First-principles data

crystal & space group & functional & nearest neighbours (Ni–Ni) [Å] & nearest neighbours (Ni–Rh) [Å] & nearest neighbours (Fe–Ni) [Å] \\
\hline
FeNi6Rh & No. 187 & DFT-r2SCAN & 2.47 & 2.51 & 2.52 \\